Computed values

We ran ωB97M-V/SMD//B3LYP-D4 on the H3O⁺-promoted hydrolysis of the Si–N bond of the Si3N4 model cluster Si(OH)3-NHSiH3 in water (no further explicit waters, etchant at 1 mol/L, associative path) (remark: this method missed its lab check; no saddle was found, so a constrained structure stands in for it; with so few waters the separated reactants lie too high, so the etchant seems too reactive) and found that its electronic energy of the first transition state relative to the separated reactants (Si-O forms) is -68.6 kJ/mol.

We ran RPBE//r²SCAN+rVV10 on the reaction Pd(NMe2)* + Cl* + HNMe2(g) → Pd(NMe2)2* + HCl(g) at a top Pd atom (originally bonded to 4 Cl) on α-PdCl2(110) (1.55 nm² cell) (remark: not checked against measurements) and found that its reaction energy of the ligand's uptake is 0.12 eV.

We ran PBE0-D3(BJ)/SMD//B3LYP-D4 with no outer waters on the aqueous conversion of [Ru(C2H3O2)(OH)3(H2O)2] (octahedral, triplet, ligand bound by 1 carboxyl O) to [Ru(C2H3O2)(OH)3(H2O)] (trigonal bipyramidal, singlet, ligand bound by 1 carboxyl O) (balanced by liquid water; ligand, in any protonation state: acetate) (remark: not checked against measurements) and found that its standard Gibbs energy change at 25 °C is -8.7 kJ/mol.

When monoclinic ZrO2 of space group P21/c doped with Y (12.5% of cation sites) and Ge (6.25% of cation sites), compensated by vacancies on 3.12% of O sites (stress-free, one quasi-random Zr26Y4Ge2O62 cell) is calculated with r²SCAN+rVV10 (remark: not checked against measurements; the polar phase is strongly distorted), the energy relative to the polar Pca21 phase is 3.9 meV per formula unit.

We ran DFT-r2SCAN on Ca on Al's site next to Zn on Al's site in α-Al2O3 in R-3c (in its lowest form at each charge) (remark: not checked against measurements) and found that its relaxation volume (charge -1, Fermi level at the valence band top) is 16.4 Å³ and its relaxation volume (charge -1, Fermi level at the conduction band bottom) is 8.5 Å³.

We ran DFT-r2SCAN on the B(Si)-B(Si) complex in zincblende carborundum (3C polytype, charge 0, Cs symmetry, atom: the defect's B with the shorter distance to its nearest C, with 4 C as neighbours) and found that its single-atom (Einstein) wavenumber (stiffest axis, with all other atoms held) is 778 cm-1, its single-atom (Einstein) wavenumber (middle axis, with all other atoms held) is 665 cm-1 and its single-atom (Einstein) wavenumber (softest axis, with all other atoms held) is 445 cm-1.

We ran r²SCAN+rVV10 with PBEsol's Born charges and ε∞ on perovskite SrHfO3 with 1 Bi_Sr and 1 Na_Sr substitutions in 8 formula units (lowest arrangement found, stress-free, space group P1, pseudocubic axes a ≤ b ≤ c, single domain at 0 K and fixed strain) (remark: this method missed its lab check; functionals give different space groups; the cell is polar, so this may be a frozen ferroelectric's response; its force constants are noisier than usual) and found that its lowest principal static permittivity is 31.0, its middle principal static permittivity is 32.7 and its highest principal static permittivity is 53.7.

We ran LAK on r²SCAN geometries on a Ga atom (neighbours O at 1.86, 1.96, 1.97, 1.97 and 2.01 Å; nearest metal Ga at 3.04 Å; 4.2 Å from the defect) at an O vacancy holding one H (charge 0; as H on metal; the missing O was bonded to 4 Ga; nearest metals Ga at 1.7 Å, Ga at 2.2 Å, Ga at 2.2 Å, Ga at 2.3 Å and Ga at 3.4 Å) in amorphous Ga2O3 (remark: a learned potential made the glass; this form is never the stable one in HSE06) and found that its net s spin on the atom (in its PAW sphere) is 0.004 electrons, its net p spin on the atom (in its PAW sphere) is 0.003 electrons and its net d spin on the atom (in its PAW sphere) is 0.001 electrons.

When Ni(i) in zincblende aluminium phosphide (neutral, 1e20 defects/cm³) is calculated with PBEsol (partly with r²SCAN force constants) + T-matrix and Boltzmann transport (remark: the same calculation in r2SCAN missed its lab check), the mean phonon-defect scattering rate (1 THz) is 0.48 ns⁻¹, the mean phonon-defect scattering rate (1.5 THz) is 18 ns⁻¹, the mean phonon-defect scattering rate (2 THz) is 130 ns⁻¹, the mean phonon-defect scattering rate (3 THz) is 42 ns⁻¹, the mean phonon-defect scattering rate (4 THz) is 80 ns⁻¹ and the mean phonon-defect scattering rate (6 THz) is 48 ns⁻¹.

We ran r²SCAN+rVV10 on regular Si–O bond, near-interface, SiO2 on Ge(001) (1.8 Å into the amorphous SiO2 from interface 1, total charge 0, reaction: Si-O + H2 → Si-H + H-O) (remark: one path at one site in one model; may include a change elsewhere in the stack; not checked against measurements) and found that its forward barrier is 2.42 eV, its reverse barrier is 1.19 eV and its reaction energy (final less initial state) is 1.23 eV.

We ran r²SCAN with a full core hole on an O atom (of a hydroxyl; neighbours Zn at 2.09 Å (which has 4 O), In at 2.16 Å (6 O), Zn at 2.18 Å (6 O); H at 0.977 Å; 0.98 Å from the defect) at interstitial H (charge +1; as a hydroxyl; nearest metals Zn at 2.4 Å, Zn at 2.6 Å, In at 2.7 Å, In at 2.7 Å and In at 2.8 Å) in a-In–Ga–Zn–O with cation ratio In:Ga:Zn = 2:2:1 (1 eV broadening, energy scale calibrated to ZnO's measured peak) (remark: not checked against measurements; a learned potential made the glass) and found that its peak cross-section of the O K-edge absorption (1st of 3 peaks) is 1.18 Mb, its peak cross-section of the O K-edge absorption (2nd of 3 peaks) is 0.96 Mb and its peak cross-section of the O K-edge absorption (3rd of 3 peaks) is 0.39 Mb.

We ran DFT-r2SCAN on a Ga atom (bonded to 5 O; to 4 O without the defect; 2.41 Å from the defect) at interstitial H (charge +1; as a hydroxyl; nearest metals Ga at 2.4 Å, Ga at 2.6 Å, Ga at 2.7 Å, In at 2.8 Å and In at 2.9 Å) in a-InGaO (In:Ga = 1:5) (remark: not checked against measurements; a learned potential made the glass; without the cell's charged background, about 0.2 eV higher per unit of positive charge; with the core hole its sign may differ) and found that its initial-state Ga 1s binding-energy shift (relative to its element's mean in the defect-free film) is -0.05 eV and its initial-state Ga 1s binding-energy shift (relative to the same atom without the defect) is 0.17 eV.

When bulk diffusion of Ru in fcc Cu is calculated with DFT-PBEsol (remark: the same calculation in r2SCAN missed its lab check), the energy of the substitutional Ru above the most stable state of Ru there is 0.00 eV and the energy of the pair of substitutional Ru and a vacancy on Cu sites above the most stable state of Ru there is 1.23 eV.

We ran DFT-r2SCAN on (100) cleavage of vanadium monocarbide in Fm-3m, cubic (cut between atomic planes 2.07 Å apart, with V and C outermost on both sides) and found that its traction (at a rigid opening of 0.15 Å) is 23.9 GPa, its traction (at a rigid opening of 0.3 Å) is 31.6 GPa, its traction (at a rigid opening of 0.36 Å) is 32.0 GPa, its traction (at a rigid opening of 0.45 Å) is 31.2 GPa, its traction (at a rigid opening of 0.6 Å) is 27.7 GPa and its traction (at a rigid opening of 0.8 Å) is 21.7 GPa.

When substitutional Os on the Au site at the 1/2⟨110⟩ 60° dislocation in gold in Fm-3m, cubic (Burgers vector 1/2⟨110⟩, line along ⟨110⟩, glide plane (111), one defect per 8.7 Å of line) is calculated with RPBE on PBEsol geometries (remark: the same calculation in r2SCAN missed its lab check in other metals), the binding energy to the dislocation (positive if they attract) is 0.07 eV.

We ran ωB97M-V with measured sublimation enthalpies on the reaction Ir(acac)(CO)2(g) + B2H6(g) → Ir(s) + 3/2 C2H4(g) + 4 CO(g) + 1/2 H2(g) + 2 BH3(g) (acac: acetylacetonate) (remark: this method missed its lab check) and found that its reaction enthalpy at 298 K is 4.82 eV.